Simulation summary

compound	space group	system	theory	remark	result
Al1 N1	-	O–vacancy defect pair (O_{N}–V_{Al}), charge 0, spin 1, about Cs symmetry, nucleus: Al with 4 N at 1.83 to 1.92 Å, 4.54 Å from the atom with the most spin	HSE06	-	quadrupole coupling eQVzz/h of ²⁷Al -6.11 MHz; field-gradient asymmetry η 0.32; net spin on the atom (in its Voronoi cell) 0.002 electrons; net s spin on the atom (in its PAW sphere) -0.001 electrons; net p spin on the atom (in its PAW sphere) -0.001 electrons; net d spin on the atom (in its PAW sphere) 0.002 electrons
alpha-Al₂O₃	R3̄c	N interstitial defect (Nᵢ), charge +1, spin 1, about C1 symmetry, nucleus: Al with 5 O at 1.78 to 2.00 Å and 1 N at 1.90 Å, 1.9 Å from the atom with the most spin	DD-PBE0 on HSE06 geometries	a lower, rearranged state exists; the ground state is unsure; the sign means little, as η is near 1	quadrupole coupling eQVzz/h of ²⁷Al -6.23 MHz
Si	-	Al–Al defect pair (Al_{Si}–Al_{Si}), charge -1, spin 1/2, about D3d symmetry, nucleus: Al with 3 Si at 2.40 to 2.41 Å and 1 Al at 2.64 Å, part of the defect and with the most spin, mean of 2 alike	HSE06	-	quadrupole coupling eQVzz/h of ²⁷Al 11.8 MHz; field-gradient asymmetry η 0.00; net spin on the atom (in its Voronoi cell) 0.281 electrons; net s spin on the atom (in its PAW sphere) 0.006 electrons; net p spin on the atom (in its PAW sphere) 0.086 electrons; net d spin on the atom (in its PAW sphere) 0.005 electrons